- RuAl in Pm-3m, free-standing 0.75 nm thick (100) film, 5 atomic layers, both faces Al-terminated, 300 K, current along [010]: r2SCAN (remark: not checked against measurements) ballistic Landauer conductance per unit width at μ − E_F = -0.2 eV 5.81 G₀/nm, ballistic Landauer conductance per unit width at μ − E_F = -0.1 eV 5.10 G₀/nm, ballistic Landauer conductance per unit width at μ − E_F = +0.1 eV 4.57 G₀/nm, ballistic Landauer conductance per unit width at μ − E_F = +0.2 eV 4.40 G₀/nm
- Al3Sc (scandium trialuminide) in Pm-3m, freestanding 0.61 nm thick membrane with (100) surface orientation, made, 3 atomic layers, both faces Al-terminated, with 6 F atoms/nm² adsorbed in an ordered layer on the top face, 300 K, current along [011]: RPBE on rescaled r2SCAN geometries (remark: not checked against measurements) ballistic Landauer conductance per unit width at μ − E_F = -0.2 eV 4.37 G₀/nm, ballistic Landauer conductance per unit width at μ − E_F = -0.1 eV 4.48 G₀/nm, ballistic Landauer conductance per unit width at μ − E_F = +0.1 eV 5.41 G₀/nm, ballistic Landauer conductance per unit width at μ − E_F = +0.2 eV 5.59 G₀/nm
- CoSi2 (cobalt disilicide) in Fm-3m, freestanding 0.61 nm thick membrane with (111) surface orientation, made, 6 atomic layers, both faces Si-terminated and cut 0.77 Å above the next Co layer, with 8.2 N atoms/nm² adsorbed in an ordered layer on the top face, 300 K, current along [1-21]: RPBE on rescaled r2SCAN geometries (remark: not checked against measurements) ballistic conductance normalised to width 5.29 G₀/nm, Sharvin conductance per unit area 0.659 ×10¹⁵ S/m², conductance per unit cross section relative to bulk in the ballistic limit 0.827, relative conductivity σ/σ_bulk (constant-τ approximation, same τ for both) 0.429, ballistic conductance normalised by that of the bare film for the same transport direction 0.654
- intermetallic PtAl in P2_13, freestanding 1.22 nm thick membrane with (100) surface orientation, made, 10 atomic layers, both faces Al/Pt-terminated and cut 0.92 Å above the next Al/Pt layer, 300 K, current along the less conductive in-plane <100> axis: r2SCAN (remark: not checked against measurements) ballistic Landauer conductance per unit width at μ − E_F = -0.2 eV 4.74 G₀/nm, ballistic Landauer conductance per unit width at μ − E_F = -0.1 eV 4.69 G₀/nm, ballistic Landauer conductance per unit width at μ − E_F = +0.1 eV 5.57 G₀/nm, ballistic Landauer conductance per unit width at μ − E_F = +0.2 eV 5.38 G₀/nm
- Ru (ruthenium metal) in P6_3/mmc, freestanding 1.07 nm thick membrane with (0001) surface orientation, made, 5 atomic layers, with 7.9 O atoms/nm² adsorbed in an ordered layer on the top face, 300 K, current along [1-100]: r2SCAN (remark: not checked against measurements) ballistic Landauer conductance per unit width at μ − E_F = -0.2 eV 18.6 G₀/nm, ballistic Landauer conductance per unit width at μ − E_F = -0.1 eV 18.3 G₀/nm, ballistic Landauer conductance per unit width at μ − E_F = +0.1 eV 19.6 G₀/nm, ballistic Landauer conductance per unit width at μ − E_F = +0.2 eV 20.3 G₀/nm
- TaN (tantalum mononitride) in P-6m2, freestanding 2.16 nm thick membrane with (0001) surface orientation, made, 15 atomic layers, both faces Ta-terminated, 300 K, current along [11-20]: PBEsol + non-self-consistent spin-orbit coupling on rescaled r2SCAN geometries (remark: not checked against measurements; functionals differ widely on its moments) ballistic conductance normalised to width 8.45 G₀/nm, Sharvin conductance per unit area 0.304 ×10¹⁵ S/m², conductance per unit cross section relative to bulk in the ballistic limit 16.0, relative conductivity σ/σ_bulk (constant-τ approximation, same τ for both) 15.3
- NbAs (niobium arsenide) in I4_1md, freestanding 1.18 nm thick membrane with (001) surface orientation, made, 8 atomic layers, unlike faces with the top one Nb-terminated, with 8.3 Cl atoms/nm² adsorbed in an ordered layer on the top face, 300 K, current along the less conductive in-plane <100> axis: r2SCAN (remark: not checked against measurements) ballistic Landauer conductance per unit width at μ − E_F = -0.2 eV 4.48 G₀/nm, ballistic Landauer conductance per unit width at μ − E_F = -0.1 eV 3.85 G₀/nm, ballistic Landauer conductance per unit width at μ − E_F = +0.1 eV 2.80 G₀/nm, ballistic Landauer conductance per unit width at μ − E_F = +0.2 eV 1.45 G₀/nm
- TiN (titanium mononitride) in Fm-3m, freestanding 3.06 nm thick membrane with (111) surface orientation, made, 25 atomic layers, both faces Ti-terminated, 300 K, current along [10-1]: r2SCAN (remark: not checked against measurements; magnetic here, unlike the bulk, perhaps spuriously) ballistic conductance normalised to width 27.7 G₀/nm, Sharvin conductance per unit area 0.702 ×10¹⁵ S/m², conductance per unit cross section relative to bulk in the ballistic limit 0.559, relative conductivity σ/σ_bulk (constant-τ approximation, same τ for both) 0.352, G↑/(G↑ + G↓) in the ballistic limit (↑ = majority spin) 49 %
- NiSi (nickel monosilicide) in Pnma, freestanding 3 nm thick membrane with (010) surface orientation, made, 18 atomic layers, 300 K, current along [001]: RPBE on rescaled r2SCAN geometries (remark: not checked against measurements) ballistic Landauer conductance per unit width at μ − E_F = -0.2 eV 15.1 G₀/nm, ballistic Landauer conductance per unit width at μ − E_F = -0.1 eV 15.1 G₀/nm, ballistic Landauer conductance per unit width at μ − E_F = +0.1 eV 16.0 G₀/nm, ballistic Landauer conductance per unit width at μ − E_F = +0.2 eV 16.7 G₀/nm
- Co (cobalt) in Fm-3m, freestanding 0.73 nm thick membrane with (110) surface orientation, made, 6 atomic layers, 300 K, current along [1-10]: PBEsol (remark: not checked against measurements) ballistic conductance normalised to width 12.8 G₀/nm, Sharvin conductance per unit area 1.35 ×10¹⁵ S/m², conductance per unit cross section relative to bulk in the ballistic limit 0.813, relative conductivity σ/σ_bulk (constant-τ approximation, same τ for both) 0.819, G↑/(G↑ + G↓) in the ballistic limit (↑ = majority spin) 40 %
- MoP (molybdenum phosphide) in P-6m2, freestanding 1.11 nm thick membrane with (0001) surface orientation, made, 7 atomic layers, both faces P-terminated, 300 K, current along [1-100]: r2SCAN (remark: not checked against measurements; very sensitive to the Fermi level) ballistic Landauer conductance per unit width at μ − E_F = -0.2 eV 8.11 G₀/nm, ballistic Landauer conductance per unit width at μ − E_F = -0.1 eV 4.45 G₀/nm, ballistic Landauer conductance per unit width at μ − E_F = +0.1 eV 5.66 G₀/nm, ballistic Landauer conductance per unit width at μ − E_F = +0.2 eV 8.01 G₀/nm
- TaAs in I41md, free-standing 1.72 nm thick (100) film, 10 atomic layers, 300 K, current along [001]: PBEsol + non-self-consistent spin-orbit coupling on rescaled r2SCAN geometries (remark: not checked against measurements) ballistic Landauer conductance per unit width at μ − E_F = -0.2 eV 1.77 G₀/nm, ballistic Landauer conductance per unit width at μ − E_F = -0.1 eV 1.75 G₀/nm, ballistic Landauer conductance per unit width at μ − E_F = +0.1 eV 2.27 G₀/nm, ballistic Landauer conductance per unit width at μ − E_F = +0.2 eV 3.05 G₀/nm
- Ir (iridium) in Fm-3m, freestanding 3.11 nm thick membrane with (111) surface orientation, made, 14 atomic layers, 300 K, current along [10-1]: PBEsol + non-self-consistent spin-orbit coupling on rescaled r2SCAN geometries (remark: not checked against measurements) ballistic conductance normalised to width 67.8 G₀/nm, Sharvin conductance per unit area 1.69 ×10¹⁵ S/m², conductance per unit cross section relative to bulk in the ballistic limit 0.873, relative conductivity σ/σ_bulk (constant-τ approximation, same τ for both) 0.711
- Au (gold) in Fm-3m, freestanding 4.05 nm thick membrane with (111) surface orientation, made, 17 atomic layers, 300 K, current along [10-1]: PBEsol on rescaled r2SCAN geometries (remark: not checked against measurements) ballistic conductance normalised to width 47.1 G₀/nm, Sharvin conductance per unit area 0.910 ×10¹⁵ S/m², conductance per unit cross section relative to bulk in the ballistic limit 0.991, relative conductivity σ/σ_bulk (constant-τ approximation, same τ for both) 0.942
- Ta (tantalum metal) in Im-3m, freestanding 0.47 nm thick membrane with (110) surface orientation, made, 2 atomic layers, 300 K, current along [1-1-1]: PBEsol + non-self-consistent spin-orbit coupling on rescaled r2SCAN geometries (remark: not checked against measurements) ballistic Landauer conductance per unit width at μ − E_F = -0.2 eV 9.93 G₀/nm, ballistic Landauer conductance per unit width at μ − E_F = -0.1 eV 10.3 G₀/nm, ballistic Landauer conductance per unit width at μ − E_F = +0.1 eV 9.89 G₀/nm, ballistic Landauer conductance per unit width at μ − E_F = +0.2 eV 9.44 G₀/nm
- Rh (rhodium metal) in Fm-3m, freestanding 1.21 nm thick membrane with (110) surface orientation, made, 9 atomic layers, with 9.8 Cl atoms/nm² adsorbed in an ordered layer on the top face, 300 K, current along [001]: PBEsol on rescaled r2SCAN geometries (remark: not checked against measurements; functionals differ widely on its moments; the adsorbed atoms are so close that they probably repel and overlap) ballistic Landauer conductance per unit width at μ − E_F = -0.2 eV 18.0 G₀/nm, ballistic Landauer conductance per unit width at μ − E_F = -0.1 eV 18.6 G₀/nm, ballistic Landauer conductance per unit width at μ − E_F = +0.1 eV 20.7 G₀/nm, ballistic Landauer conductance per unit width at μ − E_F = +0.2 eV 21.7 G₀/nm